MACE-MPA-0 (machine-learned potential) gives a neutral vacancy on the Al sublattice in AlGa2O6Sc [R3] (40-atom host supercell, chemical potentials taken from the elemental phases) a defect formation enthalpy ΔHf of 11.43 eV. r²SCAN+D3(BJ) predicts that a neutral vacancy on the Sn sublattice in HfS4Sn [P3m1] (24-atom host supercell, chemical potentials taken from the elemental phases) has a defect formation enthalpy ΔHf of 4.17 eV. DFT (r2SCAN) predicts that a neutral vacancy on the Hg sublattice in ordered Cd0.25Hg0.75Te [P-43m] (32-atom host supercell, chemical potentials taken from the elemental phases) (remark: doubtful) has a defect formation enthalpy ΔHf of 1.50 eV. DFT (PBEsol) gives a neutral Tl vacancy (7-fold site) in Tl3Cl2I [P-6m2] (24-atom cell, from the pure elements) a defect formation enthalpy ΔHf of 1.81 eV. DFT (PBEsol) predicts that a neutral vacancy on the S sublattice (next to 3 Cd and 1 Zn) in Cd2HgS5Zn2 [R3m] (30-atom host supercell, chemical potentials taken from the elemental phases) has a defect formation enthalpy ΔHf of 2.54 eV. LAK predicts that the neutral Na self-interstitial in AlNa3P2 [C2/c] (24-atom host supercell, chemical potentials taken from the elemental phases) (remark: doubtful: it includes the strain energy of another functional's geometry) has a defect formation enthalpy ΔHf of 1.56 eV. DFT (PBE) predicts that a neutral Si-on-Ge antisite defect (site 2 of 2) in ordered Ge0.75Si0.25O2 [P2/m] (48-atom host supercell, chemical potentials taken from the elemental phases) has a defect formation enthalpy ΔHf of -2.88 eV. PET-OMat-S+D3(BJ) (machine-learned potential) predicts that a neutral vacancy on the N sublattice (site 2 of 2) in beta-trisilicon tetranitride (28-site supercell, μ_Si at the Si-rich limit) has a defect formation enthalpy ΔHf of 2.98 eV. MACE-MPA-0 (machine-learned potential) predicts that a neutral As-on-P antisite defect in Al3As2P [Imm2] (30-atom host supercell, chemical potentials taken from the elemental phases) has a defect formation enthalpy ΔHf of 0.34 eV. DFT (PBE) predicts that neutral interstitial O in PtSn4 [C2/c] (30-site supercell, μ_Sn at the Sn-rich limit) (remark: doubtful: it includes the strain energy of another functional's geometry) has a defect formation enthalpy ΔHf of -1.11 eV. DFT-LDA predicts that a neutral Mo-on-P antisite defect (site 4 of 5) in Mo3P5TaW [P3m1] (30-atom host supercell, chemical potentials taken from the elemental phases) has a defect formation enthalpy ΔHf of 4.81 eV. PBE+D3 gives a neutral Mg interstitial in Mg2SnSiN4 [Pc] (32-atom cell, from the pure elements) (remark: doubtful: it includes the strain energy of another functional's geometry) a defect formation enthalpy ΔHf of 3.65 eV. DFT-LDA predicts that a neutral vacancy on the Mg sublattice (site 5 of 5) in Mg5O6Zn [Cm] (36-atom host supercell, chemical potentials taken from the elemental phases) (remark: doubtful: it includes the strain energy of another functional's geometry) has a defect formation enthalpy ΔHf of 8.31 eV. PET-OMat-S+D3(BJ) (machine-learned potential) gives a neutral Ag-on-Cs antisite defect in AgCl6Cs2Sc [Fm-3m] (30-atom host supercell, chemical potentials taken from the elemental phases) a defect formation enthalpy ΔHf of 4.47 eV. SevenNet-0 (machine-learned potential) gives neutral interstitial O in Al3Pt2 [P-3m1] (Al-rich chemical potentials, 30 atoms per supercell, biaxial ε∥ = -0.8% in (0001)) a defect formation enthalpy ΔHf of -0.67 eV. rev-vdW-DF2 gives a neutral Mo-on-S antisite defect (next to 3 Mo) in MoS4Zr [P-6m2] (24-atom host supercell, chemical potentials taken from the elemental phases) a defect formation enthalpy ΔHf of 3.94 eV. MACE-MPA-0+D3(BJ) (machine-learned potential) predicts that a neutral Si vacancy (site 1 of 2) in HfZrSi2O8 [I-4m2] (36-atom cell, from the pure elements) has a defect formation enthalpy ΔHf of 14.74 eV. DFT (PBE) predicts that neutral interstitial O in Ni2Pd [P-3m1] (27-site supercell, μ_Pd at the Pd-rich limit) has a defect formation enthalpy ΔHf of 0.14 eV. PET-OMat-S (machine-learned potential) gives a neutral vacancy on the N sublattice (next to 1 Al) in AlIn2N4Y [P3m1] (biaxially strained by +1.5% in the (0001) plane (ordered-cell indices), supercell of 32 atoms, chemical potentials of the pure elements) a defect formation enthalpy ΔHf of 3.14 eV. DFT-LDA predicts that a neutral vacancy on the Al sublattice in ordered Ga0.5Al0.5P [R3m] (28-atom host supercell, chemical potentials taken from the elemental phases) (remark: doubtful: it includes the strain energy of another functional's geometry) has a defect formation enthalpy ΔHf of 3.24 eV. PET-OMat-S (machine-learned potential) gives a neutral Ir-on-Ni antisite (site 3 of 3) in Ni3IrSi4 [Pm] (32-atom cell, from the pure elements) a defect formation enthalpy ΔHf of -0.56 eV. PET-OMat-S (machine-learned potential) predicts that a neutral vacancy on the Ni sublattice (next to 2 In, 6 Ni and 3 Sb) in InNi4Sb [P-6m2] (36-atom host supercell, chemical potentials taken from the elemental phases) has a defect formation enthalpy ΔHf of -0.22 eV. PET-MAD-S 1.6 (machine-learned potential) predicts that a neutral Se-on-S antisite defect (next to 3 Cd and 1 Zn) in CdS3SeZn3 [P3m1] (biaxially strained by +3% in the (0001) plane (ordered-cell indices), supercell of 32 atoms, chemical potentials of the pure elements) has a defect formation enthalpy ΔHf of 0.33 eV. PBE+D3(BJ) gives a neutral vacancy on the S sublattice in HP3-silicon(IV) sulfide (24-site supercell, μ_S at the S-rich limit) (remark: doubtful: it includes the strain energy of another functional's geometry) a defect formation enthalpy ΔHf of 2.56 eV. DFT (PBEsol) predicts that neutral interstitial O in ZrSi2-type hafnium disilicide (30-site supercell, μ_Hf at the Hf-rich limit) has a defect formation enthalpy ΔHf of -1.27 eV. DFT (r2SCAN) gives a neutral vacancy on the C sublattice in C2CrMo3N2 [P-6m2] (32-atom host supercell, chemical potentials taken from the elemental phases) a defect formation enthalpy ΔHf of 1.64 eV. SevenNet-0 (machine-learned potential) gives a neutral vacancy on the Si sublattice in CaSi2 (calcium disilicide) [P4332] (24-site supercell, μ_Si at the Si-rich limit) a defect formation enthalpy ΔHf of 0.26 eV. MACE-MPA-0 (machine-learned potential) predicts that a neutral Si-on-Hf antisite in HfSiO4 [F-43m] (24-atom cell, from the pure elements) has a defect formation enthalpy ΔHf of 2.77 eV. DFT (PBE) gives a neutral Si vacancy (site 4 of 4) in Ge2Si [P3m1] (36-atom cell, Si-rich) a defect formation enthalpy ΔHf of 2.45 eV. DFT (r2SCAN) predicts that a neutral Ir-on-Si antisite (5-fold site) in LaIrSi3 [I4mm] (25-atom cell, from the pure elements) has a defect formation enthalpy ΔHf of -0.40 eV. PET-OMat-S (machine-learned potential) gives a neutral W-on-Hf antisite defect (site 2 of 2) in Hf2N6W3Zr [P-6] (36-atom host supercell, chemical potentials taken from the elemental phases) a defect formation enthalpy ΔHf of 3.51 eV. optB86b-vdW predicts that a neutral vacancy on the Si sublattice in ordered Si0.5Ge0.25Sn0.25 [P-4m2] (+2% biaxial (001) strain, 32-atom supercell, elemental reference states) (remark: doubtful: it includes the strain energy of another functional's geometry) has a defect formation enthalpy ΔHf of 1.59 eV.